We ran rSCAN on HfGe (P63/mmc, no. 194) and found that its average DOS within approximately ±0.2 eV of the Fermi level is 0.127 states/eV per atom.

When CoNi3Mn2 (P3m1, no. 156) is calculated with GGA-PBEsol, the average DOS within approximately ±0.2 eV of the Fermi level is 1.283 states/eV per atom, the electron spin polarization in an energy window around EF is -35.21 %, the shear modulus (VRH average) is 126.6 GPa, the isotropic Young's modulus in the Voigt–Reuss–Hill (VRH) scheme is 325.8 GPa, the C11 is 464.4 GPa and the C12 is 180.3 GPa.

We ran r2SCAN-L on W2MoGeC4 (P3m1, no. 156) and found that its average DOS within approximately ±0.2 eV of the Fermi level is 0.523 states/eV per atom.

We ran GFN1-xTB (tight binding) on NbS2 (R-3m, no. 166) (-0.5% biaxial strain parallel to (0001)) and found that its average DOS within approximately ±0.2 eV of the Fermi level is 1.064 states/eV per atom, its average electron speed at the Fermi level is 2.021 10⁵ m/s, its elastic strain energy is 0.099 meV per atom and its average in-plane normal stress (+ tensile, − compressive) is -0.477 GPa.

When In2NAs (R3m) (on the lattice of In2NP) is calculated with HSE, the average DOS within approximately ±0.2 eV of the Fermi level is 0.119 states/eV per atom.

When MnIr2 (Cmmm, no. 65) is calculated with DFT-LDA, the average DOS within approximately ±0.2 eV of the Fermi level is 1.126 states/eV per atom, the electron spin polarization in an energy window around EF is -5.14 % and the highest spin magnetic moment among all atomic sites is 0.537 Bohr magnetons.

When Ca2Pd2Mg (Immm) is calculated with GGA-PBEsol, the average DOS within approximately ±0.2 eV of the Fermi level is 0.417 states/eV per atom, the polarization-averaged intraband plasma energy is 4.966 eV and the directionally averaged resistivity–mean free path product is 14.43 10⁻¹⁶ Ω m².

We ran GGA-PBEsol on TaNbSi3C5 (P3m1, no. 156) (at a pressure of 1.5 GPa) (remark: doubtful: the average over energy may be far from the value at the Fermi level itself, and can even change the other way) and found that its average DOS within approximately ±0.2 eV of the Fermi level is 0.354 states/eV per atom.

When ScIn3 (I4/mmm, no. 139) (lattice parameters set to YIn3 values) is calculated with r2SCAN+SOC, the average DOS within approximately ±0.2 eV of the Fermi level is 0.565 states/eV per atom and the average electron speed at the Fermi level is 7.016 10⁵ m/s.

When NiCoS2 (R-3m, no. 166) is calculated with r²SCAN, the average DOS within approximately ±0.2 eV of the Fermi level is 0.621 states/eV per atom, the average electron speed at the Fermi level is 2.264 10⁵ m/s, the electron spin polarization in an energy window around EF is -63.57 % and the highest spin magnetic moment among all atomic sites is 0.788 Bohr magnetons.

We ran vdW-DF2 on CaPtAs (P-6m2, no. 187) (lattice parameters set to LaPtAs values) and found that its average DOS within approximately ±0.2 eV of the Fermi level is 0.549 states/eV per atom, its average electron speed at the Fermi level is 4.938 10⁵ m/s, its polarization-averaged intraband plasma energy is 4.128 eV, its in-plane Drude plasma frequency is 4.485 eV, its free-carrier plasma energy in the c direction is 3.301 eV and its directionally averaged resistivity–mean free path product is 16.72 10⁻¹⁶ Ω m².

When ZrSn2 (Cmcm, no. 63) is calculated with r²SCAN, the average DOS within approximately ±0.2 eV of the Fermi level is 0.315 states/eV per atom.

We ran HSE on Y2Cu3Zn (R-3m, no. 166) and found that its average DOS within approximately ±0.2 eV of the Fermi level is 0.530 states/eV per atom.

When ZrTiN2 (R-3m, no. 166) is calculated with GGA-PBEsol, the average DOS within approximately ±0.2 eV of the Fermi level is 0.386 states/eV per atom, the average electron speed at the Fermi level is 6.923 10⁵ m/s, the polarization-averaged intraband plasma energy is 7.586 eV, the in-plane Drude plasma frequency is 7.484 eV, the free-carrier plasma energy in the c direction is 7.785 eV and the directionally averaged resistivity–mean free path product is 6.837 10⁻¹⁶ Ω m².

We ran rev-vdW-DF2 on In2Ga2AsBi3 (Pmm2, no. 25) and found that its average DOS within approximately ±0.2 eV of the Fermi level is 0.131 states/eV per atom.

When TaNi6Ga (P4/mmm, no. 123) is calculated with HISS+SOC, the average DOS within approximately ±0.2 eV of the Fermi level is 0.138 states/eV per atom.